Calculations on Cu incorporated on the Zn sublattice (site 6 of 7) in ordered Cd₀.₁₂₅Zn₀.₈₇₅Te (space group No. 8) (substitution level 1/21) with DFT-r2SCAN yield a substitutional energy of 1.33 eV.